First-principles data

amorphous indium gallium zinc oxide with an atomic ratio of In:Ga:Zn = 2:3:1, In atom (bonded to 6 O at 2.03 to 2.26 Å), pristine structure from quench run 5
functional: LAK on r2SCAN geometries
remark: such values missed their lab check, which had only other elements; a learned potential made the glass
quadrupole coupling C_Q of ¹¹⁵In: -219 MHz

amorphous indium gallium zinc oxide with an atomic ratio of In:Ga:Zn = 2:1:2, O atom (bonded to 2 In and 2 Zn; 3.04 Å from the defect) at an O vacancy holding one H (charge -1; as H on metal; the missing O was bonded to 1 In, 1 Ga and 1 Zn; nearest metals Ga at 1.5 Å, Zn at 1.9 Å, In at 2.0 Å, Zn at 3.4 Å and Zn at 3.7 Å)
functional: r²SCAN
remark: not checked against measurements; a learned potential made the glass; it may ionize in a larger cell; metals trap two of the electrons, and in HSE06 such forms are almost never as stable as charge +1; without the cell's charged background, about 0.2 eV higher per unit of positive charge; with the core hole its sign may differ
initial-state O 1s binding-energy shift (relative to its element's mean in the defect-free film): 0.14 eV
initial-state O 1s binding-energy shift (relative to the same atom without the defect): -0.01 eV

4H-SiC (space group P63mc), C on Si's site next to vanadium (V, which isn't a vacancy) on Si's site, 4H polytype, charge -1, spin 1, on the quasi-cubic site of Si and the quasi-cubic site of Si, about C1 symmetry, nucleus: Si with 4 C at 1.83 to 1.90 Å, 3.11 Å from the atom with the most spin
functional: DD-PBE0 on HSE06 geometries
remark: the isotropic part lacks core polarization
isotropic ²⁹Si hyperfine coupling a: -17.0 MHz
axial ²⁹Si hyperfine coupling b (A∥ = a + 2b): -0.88 MHz

TiRu (space group #221), Sb dopant on a Ru site, chemical-potential range limited by precipitation of the pure elements or by vacancies forming spontaneously, without other compounds as competing phases
functional: PBEsol on r2SCAN geometries
remark: not checked against measurements
solution energy (Ru-rich, Sb from bulk Sb): 2.00 eV
solution energy (Ti-rich, Sb from bulk Sb): 0.49 eV

wurtzite AlN alloyed with Si at 4.17% of the metal sites and C at 4.17% of the non-metal sites, stress-free, one Al46Si2C2N46 SQS, homogeneous ferroelectric reversal along the path through the layered-hexagonal nonpolar reference
functional: r2SCAN+rVV10
volume per cation site (at the transition state): 19.51 Å³
c/a ratio (at the transition state): 1.288
computed band gap (at the transition state): 3.77 eV

the reaction Ni(CH2CHCH2)* → Ni* + CH2CHCH2* on Ni(111)
functional: harmonic transition-state theory on RPBE//rev-vdW-DF2
log10 of the forward rate constant in s⁻¹ (200 °C): 2.7
log10 of the forward rate constant in s⁻¹ (300 °C): 4.3
log10 of the forward rate constant in s⁻¹ (400 °C): 5.4
log10 of the backward rate constant in s⁻¹ (300 °C, per site at unit coverages): 10.9

the reaction cyclo[CCCH2CH2CCHCH2CH]* + O* → cyclo[CCCH2CH2CCCH2CH]* + OH* on Ir(100)
functional: RPBE//rev-vdW-DF2
remark: not checked against measurements
reaction energy (each species adsorbed separately): -0.58 eV

H interstitial in amorphous In-Sn-O (In:Sn = 9:1), site-averaged value
functional: DD-PBE0 + transition-state theory with r2SCAN prefactors
remark: a learned potential made the glass; not checked against measurements
log10 of the lowest-barrier hop's rate per second (charge +1, the proton moves to another O, at 100 °C): 6.1
log10 of the lowest-barrier hop's rate per second (charge +1, the proton moves to another O, at 250 °C): 8.0
log10 of the lowest-barrier hop's rate per second (charge +1, the proton moves to another O, at 400 °C): 9.1

α-cristobalite SiO2(101) with 4.9 F per nm², ligand transfer F* + CH3OH → OCH3* + HF, which hands OCH3 to a top Si atom (originally bonded to 3 O and 1 F), 1.63 nm² cell
functional: rev-vdW-DF2//r2SCAN+rVV10
remark: not checked against measurements
adsorption energy before reaction (negative if bound): -0.34 eV
reaction energy (from the separated reactants to the separated products): 0.23 eV
reaction energy (from the separated reactants to the adsorbed products, before desorption): -0.04 eV
desorption energy of the gaseous product: 0.27 eV

WCl5 on the fully Si–H terminated Si(110) surface, adsorbed as the whole molecule, 0.80 per square nanometre
functional: r2SCAN+rVV10
deformation energy of the surface: 0.09 eV
deformation energy of the adsorbate: 0.30 eV
interaction energy of the deformed adsorbate and surface: -0.83 eV
nonlocal dispersion term of the adsorption energy: -0.41 eV
zero-point energy change on adsorption: 0.02 eV
highest harmonic wavenumber of the adsorbate: 403 cm-1

amorphous indium gallium zinc oxide with an atomic ratio of In:Ga:Zn = 1:4:1, Ga atom (neighbours O at 1.85, 1.89 and 1.93 Å; H at 1.55 Å; nearest metal Zn at 3.10 Å; 1.55 Å from the defect) at an O vacancy holding two H (charge 0; as two H on metals; the missing O was bonded to 2 Ga and 1 Zn; nearest metals Ga at 1.8 Å, Ga at 2.4 Å, Zn at 2.6 Å, Ga at 3.0 Å and Ga at 3.6 Å)
functional: LAK ΔSCF on r2SCAN geometries
remark: not checked against measurements; a learned potential made the glass; includes a lasting rearrangement of the glass
core-level Ga 2p binding-energy shift (relative to its element's mean in the defect-free film): 0.01 eV

In on P's site near the interface of pseudomorphic In0.5Ga0.5As on InP(001), 8.1 Å into the InP from interface 1, at a site bonded to 4 In
functional: r²SCAN
remark: one site in one model; not converged with the cell's size; the same calculation in HSE06 missed its lab check
effective correlation energy U (charge +1): 0.26 eV

quartz-type germania, interstitial Ti atom, at the energy minimum of the migration path
functional: PBEsol
remark: a rival form or path lies close; not checked against measurements
relaxation volume (charge +4, Fermi level at the valence band top): -21.4 Å³
relaxation volume (charge +4, Fermi level at the conduction band bottom): -1.5 Å³

amorphous Ga-Zn oxide (Ga:Zn = 2:1), Ga atom (neighbours O at 1.90, 1.95, 1.95 and 2.01 Å; H at 1.59 Å; nearest metal Ga at 2.92 Å; 1.59 Å from the defect) at interstitial H (charge -1; as H on metal; nearest metals Ga at 1.6 Å, Zn at 2.5 Å, Zn at 3.0 Å, Zn at 3.1 Å and Zn at 3.2 Å)
functional: HSE06 ΔSCF on r2SCAN geometries
remark: not checked against measurements; a learned potential made the glass; usually not the lowest form at this charge; without the cell's charged background, about 0.2 eV higher per unit of positive charge
core-level Ga 2p binding-energy shift (relative to its element's mean in the defect-free film): -0.85 eV

Ta(110) (clean surface), surface Ta atom (bonded to H and 10 Ta; level with the adsorbate-free surface's top heavy atom; one of 4 alike) beside reacted SiH4 (split into SiH (on Ta) and 3 × H (on Ta)), coverage = 0.81/nm2
functional: r2SCAN ΔSCF on r2SCAN+rVV10 geometries
remark: its lab check passed, but had no case like this; other products may be lower
core-level Ta 4f7/2 binding energy (from the Fermi level, calibrated to one measured line): 21.89 eV
core-level Ta 4f7/2 binding-energy shift (relative to the substrate's own line): 0.32 eV
initial-state part of the Ta 4f7/2 shift (relative to the substrate's own line): 0.41 eV
final-state (screening) part of the Ta 4f7/2 shift (relative to the substrate's own line): -0.09 eV

silicon monovacancy near the interface of SiO2 with the (111) face of silicon, interface 2, 1.5 Å deep in Si, site with Si coordination number 4, μ_e at the VBM of Si, Si as the atomic reservoir
functional: HISS
remark: one site in one model; includes a wider rearrangement of the stack; not checked against measurements
formation energy (charge 0): 3.94 eV

amorphous In-Ga-O with In:Ga = 2:1, O atom (bonded to 3 In and 1 Ga at 1.85 to 2.57 Å), pristine structure from quench run 5
functional: r2SCAN with semicore states
remark: such values missed their lab check; a learned potential made the glass
quadrupole coupling C_Q of ¹⁷O: -2.28 MHz

amorphous In-Ga-Zn oxide (In:Ga:Zn = 1:1:4), O atom (bonded to 2 In and 2 Zn; 2.77 Å from the defect) at an O vacancy holding two H (charge 0; as two H on metals; the missing O was bonded to 2 In and 2 Zn; nearest metals In at 2.0 Å, Zn at 2.1 Å, Zn at 2.2 Å, In at 2.9 Å and Ga at 3.1 Å)
functional: HSE06 on r2SCAN geometries
remark: such values missed their lab check; a learned potential made the glass
quadrupole coupling C_Q of ¹⁷O: 2.85 MHz

substitutional Ir at the Si site 5.0 Å below the Si/Ti-terminated TiSi(210) surface, setting with a > c > b
functional: rev-vdW-DF2
height of Ir above the clean surface's top atoms: -4.86 Å
displacement of Ir from the lattice site: 0.14 Å
distance from Ir to the nearest Si: 2.42 Å
distance from Ir to the nearest Ti: 2.53 Å
Bader charge of Ir: -2.01 e
largest displacement of a host atom: 0.12 Å

Cu(111) (clean surface), B atom (in BH2; bonded to 2 H, and to 3 Cu of the surface) of the adsorbed product of the step BH3 → BH2* + H*, coverage = 1.14/nm2
functional: r2SCAN ΔSCF on r2SCAN+rVV10 geometries
remark: not checked against measurements; the product may have lower forms
core-level B 1s binding-energy shift (relative to B bonded to 3 H in gaseous BH3, after adding the adsorbate-free surface's work function): -5.08 eV
initial-state part of the B 1s shift (relative to B bonded to 3 H in gaseous BH3, after adding the adsorbate-free surface's work function): 0.50 eV
final-state (screening) part of the B 1s shift (relative to B bonded to 3 H in gaseous BH3, after adding the adsorbate-free surface's work function): -5.58 eV

amorphous indium gallium zinc oxide with an atomic ratio of In:Ga:Zn = 1:3:2, O atom (bonded to 2 Ga and 1 Zn; 2.98 Å from the defect) at interstitial H (charge -1; as H on metal; nearest metals Zn at 1.8 Å, In at 2.0 Å, Zn at 2.6 Å, Ga at 2.8 Å and Ga at 2.9 Å)
functional: LAK on r2SCAN geometries
remark: such values missed their lab check; a learned potential made the glass; usually not the lowest form at this charge
quadrupole coupling C_Q of ¹⁷O: 5.09 MHz

cuprite copper(I) oxide, Zn dopant on a Cu site, spin magnetic moments of 0 and 1 μB in charge states +1 and 0, respectively
functional: r²SCAN
mass-weighted displacement ΔQ between the charge states (+1/0): 7.60 amu^½ Å
largest displacement of an atom between the charge states (+1/0): 0.67 Å

Hf(CpH)(NH2) adsorbed on Hf/N-terminated HfN(100)
functional: RPBE//rev-vdW-DF2
remark: the same calculation in rev-vdW-DF2 missed its lab check
formation energy (against Hf(s), CH4(g), NH3(g) and H2(g)): 5.26 eV

hydroxyl-terminated α-Al2O3(0001) (15.3 μ-OH/nm²), band of the bend of OH bonded to Hf (one mode per cell) at the reacting site before the step O-H* + O-Hf(OH)3* → (O)2Hf(OH)2* + H2O (earlier: HfCl4 binds at O-H and loses Cl as HCl, then H2O replaces the grafted group's Cl with OH, releasing HCl (three times)), in-plane cell area of 1.4 nm²
functional: r2SCAN+rVV10
remark: such values missed their lab check in r2SCAN+rVV10; less sure, as it couples to atoms that were held
harmonic wavenumber: 481 cm-1